{"formula": "cubic yttria", "sg": "Ia-3, No. 206", "case": "diffusion of interstitial ruthenium, path: the lowest for long-range travel, charge +1", "xc": "DFT-PBEsol", "remark": "a change of spin could lower the barrier; not checked against measurements", "migration barrier [eV]": 2.41, "migration volume (positive if pressure raises the barrier) [Å³]": 4.0}
{"formula": "niobium disilicide", "sg": "P6_222, No. 180", "case": "vacancy-mediated migration of platinum, on Si's site, paired with a vacancy of Si", "xc": "RPBE on r2SCAN geometries", "remark": "not checked against measurements; activation energies built on it missed their lab check", "migration barrier (along [001]) [eV]": 0.88, "upper bound on the migration barrier (in all three dimensions) [eV]": 1.03, "top of the highest hop in which the guest moves (above the lowest guest-vacancy pair) [eV]": 0.75}
{"formula": "the Mo adatom on Al-terminated C2/m Al8Mo3(201)", "case": "ideal cut, cell with β = 101°", "xc": "RPBE", "remark": "the same calculation in r2SCAN missed its lab check on pure metals' adatoms; its lowest form is Mo on Al's site plus Al adatom; a lower path may exist; may not be converged with the cell's size; uses lower magnetic states in which it wasn't relaxed; another, rearranged cut of this plane is lower; this ideal face wouldn't be stable in equilibrium", "migration barrier (along [0-10]) [eV]": 0.89, "activation energy of diffusion, formation plus migration (along [0-10], stoichiometric crystal at 300 °C) [eV]": 1.42, "migration barrier counted from the lowest metastable state on its path (along [0-10]) [eV]": 0.58, "migration barrier (across [0-10]) [eV]": 3.16, "activation energy of diffusion, formation plus migration (across [0-10], stoichiometric crystal at 300 °C) [eV]": 3.68, "saddle-point energy relative to the unreconstructed defect (across [0-10]) [eV]": 1.99}
{"formula": "trinickel silicide", "sg": "Pm-3m, No. 221", "case": "diffusion of interstitial ruthenium", "xc": "RPBE on r2SCAN geometries", "remark": "not checked against measurements; a lower path may be missing", "migration barrier (within the (001) plane) [eV]": 0.95, "upper bound on the migration barrier (in all three dimensions) [eV]": 1.26, "solution energy at the highest saddle (against bulk Ru) [eV]": 4.79, "migration barrier as a true interstitial, never resting on a host atom's site [eV]": 1.18}
{"formula": "titanium trialuminide", "sg": "I4/mmm, No. 139", "case": "vacancy-mediated migration of molybdenum, starting from Mo on Al's site and a vacancy of Al, whose lowest pair has Mo moved to Ti's site", "xc": "PBEsol on r2SCAN geometries", "remark": "not checked against measurements; a lower, disordered structure isn't counted; an upper bound; activation energies built on it missed their lab check", "migration barrier (within the (001) plane) [eV]": 1.64, "upper bound on the migration barrier (in all three dimensions) [eV]": 2.03, "top of the highest hop in which the guest moves (above the lowest guest-vacancy pair) [eV]": 1.25}
{"formula": "tantalum monocarbide", "sg": "Fm-3m, No. 225", "case": "vacancy-mediated migration of beryllium, on Ta's site, paired with a vacancy of Ta", "xc": "PBEsol on r2SCAN geometries", "remark": "not checked against measurements; the lowest pair isn't fully relaxed; activation energies built on it missed their lab check", "migration barrier (in all three dimensions) [eV]": 4.32, "top of the highest hop in which the guest moves (above the lowest guest-vacancy pair) [eV]": 4.32}
{"formula": "ruthenium aluminide", "sg": "Pm-3m, No. 221", "case": "vacancy-mediated migration of lanthanum, starting from La on Ru's site and a vacancy of Ru, whose lowest pair has La moved to Al's site", "xc": "PBEsol on r2SCAN geometries", "remark": "not checked against measurements; an upper bound; activation energies built on it missed their lab check", "migration barrier (in all three dimensions) [eV]": 2.97, "top of the highest hop in which the guest moves (above the lowest guest-vacancy pair) [eV]": 1.83}
{"formula": "molybdenum monocarbide", "sg": "P-6m2, No. 187", "case": "diffusion of interstitial tin", "xc": "optB86b-vdW on r2SCAN geometries", "remark": "not checked against measurements", "migration barrier (within the (001) plane) [eV]": 3.09, "upper bound on the migration barrier (in all three dimensions) [eV]": 4.44, "solution energy at the highest saddle (against bulk Sn) [eV]": 14.38}
{"formula": "alpha-quartz GeO2", "sg": "P3121", "case": "Ni migration by the interstitial mechanism, path: the lowest for long-range travel along one line, charge +2", "xc": "DFT-HSE06", "remark": "not checked against measurements", "migration barrier [eV]": 0.07}
{"formula": "palladium silicide", "sg": "P-62m, No. 189", "case": "diffusion of interstitial manganese", "xc": "PBEsol on r2SCAN geometries", "remark": "not checked against measurements", "migration barrier (within the (001) plane) [eV]": 3.22, "upper bound on the migration barrier (in all three dimensions) [eV]": 3.35, "solution energy at the highest saddle (against bulk Mn) [eV]": 4.30}
{"formula": "diffusion of the interstitial O along the Σ7 (321)[-111] symmetric tilt grain boundary in CsCl-type NiAl", "xc": "DFT-r2SCAN", "remark": "not checked against measurements; some host atoms leave their sites in the lowest form", "migration barrier (along [-111]) [eV]": 0.48, "migration barrier (along [1-45]) [eV]": 1.54, "migration barrier in the easiest direction minus the bulk's [eV]": 0.42, "migration barrier in the easiest direction minus the bulk's, plus the segregation energy [eV]": -1.13}
{"formula": "TiSi2", "sg": "Cmcm", "case": "Os migration by the interstitial mechanism, axes a < c < b", "xc": "DFT-r2SCAN", "remark": "not checked against measurements", "migration barrier (along [100]) [eV]": 3.43, "upper bound on the migration barrier (within the (010) plane) [eV]": 3.62, "upper bound on the migration barrier (in all three dimensions) [eV]": 4.83, "solution energy at the highest saddle (against bulk Os) [eV]": 4.91}
{"formula": "IrAl intermetallic", "sg": "Pm-3m, No. 221", "case": "vacancy-mediated migration of antimony, on Ir's site, paired with a vacancy of Ir", "xc": "DFT-r2SCAN", "remark": "not checked against measurements; the ideal crystal is unstable in this method; an upper bound; activation energies built on it missed their lab check", "migration barrier (in all three dimensions) [eV]": 4.25, "top of the highest hop in which the guest moves (above the lowest guest-vacancy pair) [eV]": 1.13}
{"formula": "cubic boron arsenide", "case": "diffusion of interstitial carbon, path: the lowest for long-range travel, charge -2", "xc": "DFT-PBEsol", "remark": "an unconfirmed saddle; not checked against measurements", "migration barrier [eV]": 1.43, "migration volume (positive if pressure raises the barrier) [Å³]": 0.2, "slope of the migration barrier with tensile biaxial strain in the (001) plane (minimum over orientations) [meV/%]": -49, "slope of the migration barrier with tensile biaxial strain in the (001) plane (maximum over orientations) [meV/%]": 91, "slope of the migration barrier with tensile strain under uniaxial stress along [110] (minimum over orientations) [meV/%]": -60, "slope of the migration barrier with tensile strain under uniaxial stress along [110] (maximum over orientations) [meV/%]": 123}
{"formula": "ZrN", "sg": "Fm-3m", "case": "Ir migration by the interstitial mechanism", "xc": "optB86b-vdW on r2SCAN geometries", "remark": "not checked against measurements", "migration barrier (in all three dimensions) [eV]": 1.03, "solution energy at the highest saddle (against bulk Ir) [eV]": 9.68, "energy of the true interstitial above the lowest form, where it takes a host atom's site [eV]": 0.76, "migration barrier as a true interstitial, never resting on a host atom's site [eV]": 0.27}
{"formula": "tungsten disilicide", "sg": "I4/mmm, No. 139", "case": "diffusion of interstitial rhenium", "xc": "optB86b-vdW on r2SCAN geometries", "remark": "not checked against measurements", "migration barrier (within the (001) plane) [eV]": 1.33, "migration barrier (in all three dimensions) [eV]": 1.93}
{"formula": "hafnium diboride", "sg": "P6/mmm, No. 191", "case": "vacancy-mediated migration of osmium, on Hf's site, paired with a vacancy of Hf", "xc": "RPBE on r2SCAN geometries", "remark": "not checked against measurements; an upper bound; activation energies built on it missed their lab check", "migration barrier (within the (001) plane) [eV]": 5.36, "upper bound on the migration barrier (in all three dimensions) [eV]": 8.35, "top of the highest hop in which the guest moves (above the lowest guest-vacancy pair) [eV]": 4.26}
{"formula": "NiSi", "sg": "Pnma", "case": "Nb migration by the interstitial mechanism, axes b < a < c", "xc": "optB86b-vdW on r2SCAN geometries", "remark": "not checked against measurements; the whole cell distorts, so it may depend on the cell's size", "migration barrier (along [010]) [eV]": 2.46, "migration barrier (within the (001) plane) [eV]": 2.72, "migration barrier (in all three dimensions) [eV]": 2.94, "solution energy at the highest saddle (against bulk Nb) [eV]": 4.80, "migration barrier as a true interstitial, never resting on a host atom's site [eV]": 1.42}
{"formula": "hafnium mononitride", "sg": "Fm-3m, No. 225", "case": "diffusion of interstitial vanadium", "xc": "DFT-r2SCAN", "remark": "not checked against measurements", "migration barrier (in all three dimensions) [eV]": 0.88, "solution energy at the highest saddle (against bulk V) [eV]": 9.45}
{"formula": "TaSi2", "sg": "P6222", "case": "Pd migration by the interstitial mechanism", "xc": "RPBE on r2SCAN geometries", "remark": "not checked against measurements", "migration barrier (along [100]) [eV]": 1.35, "migration barrier (in all three dimensions) [eV]": 1.63, "solution energy at the highest saddle (against bulk Pd) [eV]": 4.29}
{"formula": "Ag", "sg": "Fm-3m", "case": "Na migration by the vacancy mechanism, on Ag's site, paired with a vacancy of Ag", "xc": "optB86b-vdW on r2SCAN geometries", "remark": "not checked against measurements", "migration barrier (in all three dimensions) [eV]": 0.62, "top of the highest hop in which the guest moves (above the lowest guest-vacancy pair) [eV]": 0.23, "solute-vacancy binding energy (positive if they attract) [eV]": 0.10}
{"formula": "titanium tantalum nitride TiTaN2", "sg": "I4_1/amd, No. 141", "case": "diffusion of interstitial indium, an ordered alloy", "xc": "optB86b-vdW on r2SCAN geometries", "remark": "not checked against measurements", "migration barrier (along [100]) [eV]": 1.78, "migration barrier (in all three dimensions) [eV]": 2.30, "solution energy at the highest saddle (against bulk In) [eV]": 14.41, "energy of the true interstitial above the lowest form, where it takes a host atom's site [eV]": 0.33, "migration barrier as a true interstitial, never resting on a host atom's site [eV]": 1.84}
{"formula": "diffusion of the interstitial Al along the (11-21) twin boundary in WC-type TaN", "xc": "DFT-r2SCAN", "remark": "not checked against measurements; some host atoms leave their sites in the lowest form; may depend on the cell's width", "migration barrier (along [1-100]) [eV]": 2.94, "migration barrier in the easiest direction minus the bulk's [eV]": 0.21, "migration barrier in the easiest direction minus the bulk's, plus the segregation energy [eV]": -5.50}
{"formula": "ZrSi2", "sg": "Cmcm", "case": "Ga migration by the interstitial mechanism, axes c < a < b", "xc": "DFT-r2SCAN", "remark": "not checked against measurements", "migration barrier (along [100]) [eV]": 1.03, "migration barrier (within the (010) plane) [eV]": 1.06, "upper bound on the migration barrier (in all three dimensions) [eV]": 3.71, "solution energy at the highest saddle (against bulk Ga) [eV]": 3.88}
{"formula": "diffusion of the interstitial C along the coincidence interface of NiAl(110) with N-terminated wurtzite AlN(000-1)", "case": "matched at 8:11 surface cells, rotated by 12.4°, AlN strained by 3.7% and -2.7%", "xc": "DFT-PBEsol", "remark": "the same calculation in r2SCAN missed its lab check; an idealized interface; some host atoms leave their sites in the lowest form", "migration barrier (along [001]) [eV]": 1.73, "migration barrier (along [1-10]) [eV]": 1.32, "migration barrier in the easiest direction minus the bulk's [eV]": 0.90, "migration barrier in the easiest direction minus the bulk's, plus the segregation energy [eV]": -0.91}
{"formula": "Ni2Al3", "sg": "P-3m1", "case": "Ca migration by the vacancy mechanism, on Al's site, paired with a vacancy of Al", "xc": "DFT-r2SCAN", "remark": "not checked against measurements; activation energies built on it missed their lab check", "migration barrier (within the (001) plane) [eV]": 2.94, "upper bound on the migration barrier (in all three dimensions) [eV]": 3.29, "top of the highest hop in which the guest moves (above the lowest guest-vacancy pair) [eV]": 2.94}
{"formula": "F interstitial diffusion within the plane of the Σ3 (112)[1-10] symmetric tilt GB in CsCl-type RhAl", "xc": "DFT-PBEsol", "remark": "not checked against measurements", "migration barrier (along [1-10]) [eV]": 1.15, "migration barrier (along [11-1]) [eV]": 1.46, "migration barrier in the easiest direction minus the bulk's [eV]": 0.66, "migration barrier in the easiest direction minus the bulk's, plus the segregation energy [eV]": -0.85}
{"formula": "cubic indium(III) oxide", "case": "diffusion of interstitial chromium, path: the lowest for long-range travel, charge +3", "xc": "DFT-PBEsol", "remark": "depends on the cell's size; not checked against measurements", "migration barrier [eV]": 1.47}
{"formula": "diffusion of the pair of substitutional Cl and a vacancy on Si sites along the Σ11 (113)[1-10] symmetric tilt grain boundary in fluorite NiSi2", "xc": "RPBE", "remark": "not checked against measurements", "migration barrier (along [1-10]) [eV]": 1.41, "migration barrier (along [33-2]) [eV]": 2.00, "migration barrier in the easiest direction minus the bulk's [eV]": -0.14, "migration barrier in the easiest direction minus the bulk's, plus the segregation energy [eV]": -1.23}
{"formula": "niobium trialuminide", "sg": "I4/mmm, No. 139", "case": "vacancy-mediated migration of tin, on Al's site, paired with a vacancy of Al", "xc": "DFT-r2SCAN", "remark": "not checked against measurements; activation energies built on it missed their lab check", "migration barrier (within the (001) plane) [eV]": 1.14, "upper bound on the migration barrier (in all three dimensions) [eV]": 1.79, "top of the highest hop in which the guest moves (above the lowest guest-vacancy pair) [eV]": 1.01}
{"formula": "diffusion of the pair of substitutional W and a vacancy on Si sites along the (112)[1-10] symmetric tilt grain boundary in C11b MoSi2", "xc": "DFT-r2SCAN", "remark": "not checked against measurements; the defect's lowest form includes an antisite, and might come apart", "migration barrier (along [1-10]) [eV]": 2.74, "migration barrier (along [11-1]) [eV]": 3.94, "migration barrier in the easiest direction minus the bulk's [eV]": 1.63, "migration barrier in the easiest direction minus the bulk's, plus the segregation energy [eV]": -0.95}
{"formula": "OsAl intermetallic", "sg": "Pm-3m, No. 221", "case": "vacancy-mediated migration of scandium, starting from Sc on Os's site and a vacancy of Os, whose lowest pair has Sc moved to Al's site", "xc": "RPBE on r2SCAN geometries", "remark": "not checked against measurements; an upper bound; activation energies built on it missed their lab check", "migration barrier (in all three dimensions) [eV]": 2.68, "top of the highest hop in which the guest moves (above the lowest guest-vacancy pair) [eV]": 1.53}